DFT results

1. Be solute atom at the Σ3 (111) symmetric tilt grain boundary about [11̄0] in fcc Cu, solute in place of a boundary-plane Cu atom, 1 per 0.66 nm²: DFT (r2SCAN) (remark: this method missed its lab check) segregation energy ΔE_seg from a bulk Cu substitutional site (negative if bound) -0.01 eV